First-principles data

r²SCAN on r²SCAN+rVV10 geometries predicts that an O atom (in C5H7O2; bonded to C, and to Sn of the surface; one of 2 alike) of reacted acetylacetone (enol) (split into C5H7O2 (on Sn) and H (on O)) on bare rutile SnO2(110) (coverage 0.78 per nm²) (remark: other products may be lower) has a ground-state Bader charge of O of -1.24 e, an O Bader charge (core-hole state, incl. hole charge) of -0.74 e, a screening electrons gained by the adsorbate with the core hole (Bader count, which overstates charge transfer) of 0.23 and an initial-state O 1s CLS range over like atoms (max − min) of 0.09 eV.

r²SCAN predicts that Ge on Y's site next to a vacancy of O in cubic Y2O3 in Ia-3 (charge -1, on the Y site with 6 O at 2.25 to 2.33 Å) has a Bader charge of one O atom 3.5 Å from the defect center of -1.49 e, a Bader charge of one Y atom 3.6 Å from the defect center of 2.15 e, a Bader charge of one O atom 3.6 Å from the defect center of -1.42 e, a Bader charge of one O atom 3.7 Å from the defect center of -1.49 e, a Bader charge of one Y atom 3.7 Å from the defect center of 2.16 e and a Bader charge of one Y atom 4.1 Å from the defect center of 2.21 e.

r²SCAN predicts that a complex of a C atom occupying an O lattice site and a Mg atom occupying an Al lattice site in sapphire (Al2O3) (charge +1, atom: O with 1 C at 1.59 Å, 2 Al at 1.87 to 1.98 Å and 1 Mg at 2.04 Å, 1.6 Å from the defect) has a ground-state Bader charge of O of -1.39 e and a change in O Bader charge relative to the perfect crystal of 0.28 e.

r²SCAN on r²SCAN+rVV10 geometries gives an O atom (bonded to 2 H, and to Ti of the surface; donating 2 H bonds to O) of intact adsorbed H2O on bare TiO2 anatase (101) surface (adsorbate coverage of 0.86 per nm²) a ground-state Bader charge of O of -1.28 e, an O Bader charge (core-hole state, incl. hole charge) of -0.82 e and a screening electrons gained by the adsorbate with the core hole (Bader count, which overstates charge transfer) of 0.17.

r²SCAN predicts that a complex of an Al atom occupying a Si lattice site and a missing O atom in tetragonal HfO4Si in I41/amd (charge +1, atom: O with 1 Al at 1.71 Å and 2 Hf at 2.03 to 2.27 Å, 1.7 Å from the defect) has a ground-state Bader charge of O of -1.42 e and a change in O Bader charge relative to the perfect crystal of 0.06 e.

r²SCAN gives Al on Hf's site next to Sr on Hf's site in monoclinic HfO2 in P21/c (charge -3, atom: O with 1 Al at 1.80 Å, 1 Hf at 2.01 Å and 1 Sr at 2.37 Å, 1.8 Å from the defect) a ground-state Bader charge of O of -1.44 e and a change in O Bader charge relative to the perfect crystal of -0.15 e.

r²SCAN on r²SCAN+rVV10 geometries predicts that a surface O atom (bonded to 2 H and 2 La; donating 2 H bonds to O; 0.3 Å above the adsorbate-free surface's top heavy atom) beside reacted acetic acid (split into C2H3O2 (on La) and H (on O)) on hydroxylated hexagonal La2O3(0001) (10.0 OH/nm²) (adsorbate coverage of 0.83 per nm²) (remark: one of several forms of this termination; the surface is metastable, as it has a lower form; other products may be lower) has a ground-state Bader charge of O of -1.38 e.